DFT results

HfIBr2 (Amm2); HSEsol; mean atomic volume: 35.8 Å³/atom
MnPd2O6 (Pm); r²SCAN+U; mean atomic volume: 10.9 Å³/atom